| formula | symmetry | system | theory | remark | result |
|---|---|---|---|---|---|
| SnSeTe | - | 2D sheet | PBEsol | - | mean nearest-neighbour (NN) spacing 2.836 angstrom; vertical distance between the top and bottom atoms 3.951 angstrom; lattice constant a 3.707 angstrom; lattice constant b 6.752 angstrom; mean distance d_avg of the 8 nearest atoms from the Sn site 3.085 angstrom |
| CdPbSSe | No. 160 | biaxial ε∥ = -2%, (101̄0) plane | HSE06@PBE | - | calculated Eg^dir 1.361 eV |
| ScTaO₄ | No. 4 | biaxial ε∥ = +1.5%, (100) plane | PBEsol | - | V/N 11 Å³ per atom |
| MoSiO₄ | No. 65 | lattice parameters set to MoGeO₄ values | PBE | - | calculated band-gap energy 0.0 eV |
| RbLiTa₂O₆ | No. 160 | - | HSE06@PBE | - | calculated Eg^dir 4.468 eV |
| NiCuSn₂ | No. 51 | - | PBEsol | - | enthalpy of formation -0.2 eV per atom |
| WCrS2Se2 | P3m1 | -2% biaxial strain in the (0001) plane | PBE+D3(BJ) | without LO-TO splitting | top zone-centre optical mode 475 cm-1 |
| ThMn12-type GdTiFe₁₁ | No. 44 | - | PBE+U | - | highest spin moment of any atom 7.080 μB |